Simulation summary

With PBEsol, we obtain for NaLuRuH6 [F-43m] a static dielectric constant of 12.6. With r2SCAN, we obtain for Li2Al2SSe3 [C2] a static dielectric constant of 6.8. Calculations on Sr3Al2As4 [C2/c] (external pressure of 1 GPa) with PBEsol (remark: doubtful) yield a static dielectric constant of 17.0. Calculations on BaSr2Tl3S3Cl3 [Cm] (+2% biaxial strain in the (001) plane, other dimensions held) with PBEsol yield a static dielectric constant of 10.7. With r2SCAN, we obtain for InBi3Ta4O16 [P1] a static dielectric constant of 45.0. Calculations on K2NaLiZn2O4 [Cm] (in the Rb2NaLiZn2O4 lattice) with PBEsol yield a static dielectric constant of 15.5. Calculations on BeZn3Se3Te [R3m] with r2SCAN yield a static dielectric constant of 9.6. With r2SCAN, we obtain for scheelite-type BaWO4 [I41/a] (-3% biaxial strain in the (001) plane) a static dielectric constant of 9.1. In the lab, unstrained BaWO4 (I41/a) shows a static permittivity of 8.2 (ceramic, microwave frequency, sintered). Calculations on Cd2Zn3S2Se3 [Imm2] ((001)-plane biaxial strain: +0.5%) with r2SCAN yield a static dielectric constant of 9.6. Calculations on caesium nitrite (CsNO2) [C2] with PBEsol yield a static dielectric constant of 5.6. Calculations on K2GaYO4 [P2/m] with PBEsol yield a static dielectric constant of 37.3. Calculations on wurtzite zinc monoselenide [P63mc] with PBEsol+U yield a static dielectric constant of 9.8. Experimentally, ZnSe (F-43m) has a static permittivity of 9.2 (300 K). With PBEsol, we obtain for InPO4 [C2221] a static dielectric constant of 5.7. Calculations on Li2MgZnN2 [R3m] (+1.5% shear strain between [11-20] and [1-100]) with PBEsol yield a static dielectric constant of 13.0. With PBEsol, we obtain for burnt lime (CaO) a static dielectric constant of 15.7. As measured, CaO (Fm-3m) has a static permittivity of 11.6. With r2SCAN, we obtain for Ag2Al2Se2TeS [P1] (external pressure of 6 GPa) a static dielectric constant of 8.9. With PBEsol, we obtain for In2Ga5P7 [R3m] (remark: doubtful) a static dielectric constant of 13.3. With PBEsol, we obtain for FrCsAgScCl6 [F-43m] a static dielectric constant of 9.8. Calculations on Rb2Zn2OSe2 [C2/m] with PBEsol yield a static dielectric constant of 10.3. Calculations on Ca2PdO4 [Cmmm] with PBEsol yield a static dielectric constant of 10.7. Calculations on Cd3InGa2P3Se3 [Cm] with PBEsol (remark: doubtful) yield a static dielectric constant of 13.0. With PBEsol, we obtain for Cs2InCl5 [I4mm] a static dielectric constant of 7.0. Calculations on barium metaantimonate (BaSb2O6) [Pbam] with PBEsol yield a static dielectric constant of 15.2. Calculations on Ba2AgAuO4 [C2/m] with PBEsol (remark: doubtful) yield a static dielectric constant of 18.6.